{"compound": "polar orthorhombic (Pca21) Hf0.5Zr0.5O2 with Ca on 6.25% of the cation sites and compensating vacancies on 3.12% of the O sites", "system": "(001) film at -2% biaxial strain, one quasi-random Hf15Zr15Ca2O62 cell, single domain, axis 1 the long one and 3 along the polarization as counted from fluorite", "method": "r2SCAN+rVV10", "remark": "not checked against measurements", "piezoelectric constant d33,f of a clamped film (along its normal) [pm/V]": -1.69}
{"compound": "Ca and Zr co-doped wurtzite AlN (8.33% and 8.33% of cation sites, respectively)", "system": "(0001) thin film under 0% biaxial strain, one quasirandom Al40Ca4Zr4N48 supercell, monodomain state", "method": "LDA", "remark": "the same calculation in r2SCAN+rVV10 missed its lab check", "piezoelectric constant d33,f of a clamped film (along its normal) [pm/V]": 7.06}
{"compound": "polar Pca2₁ phase of HfO2 with 6.25 cat.% Y and compensating vacancies on 1.56% of O sites", "system": "(111) film with ε_xx = ε_yy = +2% in the film plane, one quasirandom Hf30Y2O63 supercell, monodomain, index 1 for the long axis, index 3 for the polarization direction relative to fluorite", "method": "r²SCAN", "remark": "not checked against measurements", "piezoelectric constant d33,f of a clamped film (along its normal) [pm/V]": -0.29}
{"compound": "orthorhombic Pca2₁ Hf0.5Zr0.5O2", "system": "(111) film with ε_xx = ε_yy = +2% in the film plane, one quasirandom Hf16Zr16O64 supercell, monodomain, index 1 for the long axis, index 3 for the polarization direction relative to fluorite", "method": "LDA", "remark": "not checked against measurements", "piezoelectric constant d33,f of a clamped film (along its normal) [pm/V]": -0.76}
{"compound": "Mg and Si co-doped wurtzite AlN (8.33% and 8.33% of cation sites, respectively)", "system": "(0001) thin film under -3% biaxial strain, one quasirandom Al40Mg4Si4N48 supercell, monodomain state", "method": "LDA", "remark": "the same calculation in r2SCAN+rVV10 missed its lab check", "piezoelectric constant d33,f of a clamped film (along its normal) [pm/V]": 2.53}
{"compound": "wz-ZnO with a cation-site Ca concentration of 25%", "system": "(0001) thin film under -1% biaxial strain, one quasirandom Zn36Ca12O48 supercell, monodomain state", "method": "r²SCAN", "remark": "the same calculation in r2SCAN+rVV10 missed its lab check", "piezoelectric constant d33,f of a clamped film (along its normal) [pm/V]": 10.53}
{"compound": "Pca2₁ ZrO2 with 12.5% Ti on the cation sites", "system": "at zero stress, single quasirandom Zr28Ti4O64 supercell without domain walls, tensor axes: 1 long axis, 3 along P (P = 0 in fluorite)", "method": "HSE", "remark": "not checked against measurements", "piezoelectric constant d33,f of a clamped film (along c) [pm/V]": -9.13}
{"compound": "Pca2₁ ZrO2 with 6.25% Ce on the cation sites", "system": "(001) film with ε_xx = ε_yy = +2% in the film plane, one quasirandom Zr30Ce2O64 supercell, monodomain, index 1 for the long axis, index 3 for the polarization direction relative to fluorite", "method": "GGA-PBEsol", "remark": "not checked against measurements", "piezoelectric constant d33,f of a clamped film (along its normal) [pm/V]": -6.98}
{"compound": "wurtzite Al0.75Sc0.25N with Zr on 6.25% of the cation sites and compensating vacancies on 2.08% of the cation sites", "system": "(0001) film at -1% biaxial strain, one quasi-random Al32Sc12Zr3N48 cell, single domain", "method": "r²SCAN", "remark": "the same calculation in r2SCAN+rVV10 missed its lab check", "piezoelectric constant d33,f of a clamped film (along its normal) [pm/V]": 10.58}
{"compound": "wz-ZnO with a cation-site Mg concentration of 33.3%", "system": "(0001) thin film under -1% biaxial strain, one quasirandom Zn32Mg16O48 supercell, monodomain state", "method": "LDA", "remark": "the same calculation in r2SCAN+rVV10 missed its lab check", "piezoelectric constant d33,f of a clamped film (along its normal) [pm/V]": 5.63}
{"compound": "polar Pca2₁ phase of HfO2 with 6.25 cat.% Sr and compensating vacancies on 3.12% of O sites", "system": "(001) film with ε_xx = ε_yy = -2% in the film plane, one quasirandom Hf30Sr2O62 supercell, monodomain, index 1 for the long axis, index 3 for the polarization direction relative to fluorite", "method": "GGA-PBEsol", "remark": "not checked against measurements", "piezoelectric constant d33,f of a clamped film (along its normal) [pm/V]": -2.35}
{"compound": "wz-AlN with a cation-site In concentration of 8.33%", "system": "(0001) thin film under +1% biaxial strain, one quasirandom Al44In4N48 supercell, monodomain state", "method": "GGA-PBEsol", "remark": "the same calculation in r2SCAN+rVV10 missed its lab check", "piezoelectric constant d33,f of a clamped film (along its normal) [pm/V]": 5.29}
{"compound": "polar Pca2₁ phase of ZrO2 with 6.25 cat.% Sc and compensating vacancies on 1.56% of O sites", "system": "(001) film with ε_xx = ε_yy = -2% in the film plane, one quasirandom Zr30Sc2O63 supercell, monodomain, index 1 for the long axis, index 3 for the polarization direction relative to fluorite", "method": "r2SCAN+rVV10", "remark": "not checked against measurements; functionals disagree widely", "piezoelectric constant d33,f of a clamped film (along its normal) [pm/V]": -1.85}
{"compound": "polar Pca2₁ phase of Hf0.5Zr0.5O2 with 6.25 cat.% Y and compensating vacancies on 1.56% of O sites", "system": "(111) film with ε_xx = ε_yy = -1% in the film plane, one quasirandom Hf15Zr15Y2O63 supercell, monodomain, index 1 for the long axis, index 3 for the polarization direction relative to fluorite", "method": "LDA", "remark": "not checked against measurements", "piezoelectric constant d33,f of a clamped film (along its normal) [pm/V]": -2.20}
{"compound": "polar Pca2₁ phase of Hf0.5Zr0.5O2 with 6.25 cat.% Al and compensating vacancies on 1.56% of O sites", "system": "(001) film with ε_xx = ε_yy = -1% in the film plane, one quasirandom Hf15Zr15Al2O63 supercell, monodomain, index 1 for the long axis, index 3 for the polarization direction relative to fluorite", "method": "r²SCAN", "remark": "not checked against measurements", "piezoelectric constant d33,f of a clamped film (along its normal) [pm/V]": -2.66}
{"compound": "wz-AlN with a cation-site In concentration of 33.3%", "system": "(0001) thin film under -1% biaxial strain, one quasirandom Al32In16N48 supercell, monodomain state", "method": "LDA", "remark": "the same calculation in r2SCAN+rVV10 missed its lab check", "piezoelectric constant d33,f of a clamped film (along its normal) [pm/V]": 3.36}
{"compound": "polar orthorhombic (Pca21) Hf0.5Zr0.5O2 with Bi on 18.8% of the cation sites and compensating vacancies on 4.69% of the O sites", "system": "stress-free, one quasi-random Hf13Zr13Bi6O61 cell, single domain, axis 1 the long one and 3 along the polarization as counted from fluorite", "method": "HSE", "remark": "not checked against measurements", "piezoelectric constant d33,f of a clamped film (along c) [pm/V]": -0.94}
{"compound": "wz-GaN with a cation-site Lu concentration of 8.33%", "system": "(0001) thin film under +2% biaxial strain, one quasirandom Ga44Lu4N48 supercell, monodomain state", "method": "LDA", "remark": "the same calculation in r2SCAN+rVV10 missed its lab check", "piezoelectric constant d33,f of a clamped film (along its normal) [pm/V]": 4.63}
{"compound": "polar Pca2₁ phase of Hf0.5Zr0.5O2 with 6.25 cat.% Sc and compensating vacancies on 1.56% of O sites", "system": "(001) film with ε_xx = ε_yy = -1% in the film plane, one quasirandom Hf15Zr15Sc2O63 supercell, monodomain, index 1 for the long axis, index 3 for the polarization direction relative to fluorite", "method": "LDA", "remark": "not checked against measurements", "piezoelectric constant d33,f of a clamped film (along its normal) [pm/V]": -2.82}
{"compound": "wz-GaN with a cation-site Sc concentration of 16.7%", "system": "(0001) thin film under -2% biaxial strain, one quasirandom Ga40Sc8N48 supercell, monodomain state", "method": "LDA", "remark": "the same calculation in r2SCAN+rVV10 missed its lab check", "piezoelectric constant d33,f of a clamped film (along its normal) [pm/V]": 2.20}
{"compound": "Mg and Zr co-doped wurtzite AlN (8.33% and 8.33% of cation sites, respectively)", "system": "(0001) thin film under -3% biaxial strain, one quasirandom Al40Mg4Zr4N48 supercell, monodomain state", "method": "GGA-PBEsol", "remark": "the same calculation in r2SCAN+rVV10 missed its lab check", "piezoelectric constant d33,f of a clamped film (along its normal) [pm/V]": 3.81}
{"compound": "wz-Al0.75Sc0.25N with a cation-site B concentration of 8.33%", "system": "(0001) thin film under +1% biaxial strain, one quasirandom Al32Sc12B4N48 supercell, monodomain state", "method": "r²SCAN", "remark": "the same calculation in r2SCAN+rVV10 missed its lab check", "piezoelectric constant d33,f of a clamped film (along its normal) [pm/V]": 10.90}
{"compound": "Si-substituted wurtzite AlN (cation-site fraction 6.25%) with compensating cation vacancies (cation-site fraction 2.08%)", "system": "(0001) thin film under -3% biaxial strain, one quasirandom Al44Si3N48 supercell, monodomain state", "method": "LDA", "remark": "the same calculation in r2SCAN+rVV10 missed its lab check", "piezoelectric constant d33,f of a clamped film (along its normal) [pm/V]": 2.58}
{"compound": "polar orthorhombic (Pca21) HfO2 with Mg on 3.12% of the cation sites and compensating vacancies on 1.56% of the O sites", "system": "(001) film at +1% biaxial strain, one quasi-random Hf31MgO63 cell, single domain, axis 1 the long one and 3 along the polarization as counted from fluorite", "method": "GGA-PBEsol", "remark": "not checked against measurements", "piezoelectric constant d33,f of a clamped film (along its normal) [pm/V]": -4.15}
{"compound": "ZrO2:(La,Nb) in the polar Pca2₁ phase, on 6.25% and 6.25% of cation sites respectively", "system": "(001) film with ε_xx = ε_yy = +2% in the film plane, one quasirandom Zr28La2Nb2O64 supercell, monodomain, index 1 for the long axis, index 3 for the polarization direction relative to fluorite", "method": "r²SCAN", "remark": "not checked against measurements", "piezoelectric constant d33,f of a clamped film (along its normal) [pm/V]": -11.76}
{"compound": "wz-GaN with a cation-site Lu concentration of 33.3%", "system": "(0001) thin film under 0% biaxial strain, one quasirandom Ga32Lu16N48 supercell, monodomain state", "method": "r2SCAN+rVV10", "remark": "this method missed its lab check", "piezoelectric constant d33,f of a clamped film (along its normal) [pm/V]": 7.79}
{"compound": "wurtzite AlN with Hf on 6.25% of the cation sites and compensating vacancies on 2.08% of the cation sites", "system": "(0001) film at -2% biaxial strain, one quasi-random Al44Hf3N48 cell, single domain", "method": "r2SCAN+rVV10", "remark": "this method missed its lab check", "piezoelectric constant d33,f of a clamped film (along its normal) [pm/V]": 3.33}
{"compound": "wurtzite AlN with In on 16.7% of the cation sites", "system": "(0001) film at +3% biaxial strain, one quasi-random Al40In8N48 cell, single domain", "method": "LDA", "remark": "the same calculation in r2SCAN+rVV10 missed its lab check", "piezoelectric constant d33,f of a clamped film (along its normal) [pm/V]": 7.47}
{"compound": "wurtzite GaN with La on 33.3% of the cation sites", "system": "(0001) film at +1% biaxial strain, one quasi-random Ga32La16N48 cell, single domain", "method": "GGA-PBEsol", "remark": "the same calculation in r2SCAN+rVV10 missed its lab check", "piezoelectric constant d33,f of a clamped film (along its normal) [pm/V]": 7.03}
{"compound": "Mg and Ti co-doped wurtzite GaN (8.33% and 8.33% of cation sites, respectively)", "system": "(0001) thin film under 0% biaxial strain, one quasirandom Ga40Mg4Ti4N48 supercell, monodomain state", "method": "r2SCAN+rVV10", "remark": "this method missed its lab check", "piezoelectric constant d33,f of a clamped film (along its normal) [pm/V]": 2.91}
{"compound": "polar Pca2₁ phase of ZrO2 with 3.12 cat.% Ba and compensating vacancies on 1.56% of O sites", "system": "(111) film with ε_xx = ε_yy = +2% in the film plane, one quasirandom Zr31BaO63 supercell, monodomain, index 1 for the long axis, index 3 for the polarization direction relative to fluorite", "method": "LDA", "remark": "not checked against measurements", "piezoelectric constant d33,f of a clamped film (along its normal) [pm/V]": -0.74}
{"compound": "polar orthorhombic (Pca2_1) ZrO2, Mo on 12.5% of cation sites, compensating cation vacancies on 6.25% of cation sites", "system": "at zero stress, single quasirandom Zr26Mo4O64 supercell without domain walls, tensor axes: 1 long axis, 3 along P (P = 0 in fluorite)", "method": "LDA", "remark": "not checked against measurements; functionals disagree widely", "piezoelectric constant d33,f of a clamped film (along c) [pm/V]": -4.21}